Q: What does HSE06 give for near-interfacial V_O defect with one H atom added, a-SiO$_{2}$ on a-InGaZnO$_{4}$ (a-InGaZnO$_{4}$ side of interface 1, d = 2.2 Å) (remark: one site in one model; the passivant doesn't stay bonded at the defect; includes a wider rearrangement of the stack; its depth differs with its charge; not checked against measurements)?
A: The binding energy (positive if bound) relative to interstitial H 6.0 Å into the amorphous InGaZnO$_{4}$, Fermi level at the CBM of amorphous InGaZnO$_{4}$ is 0.10 eV.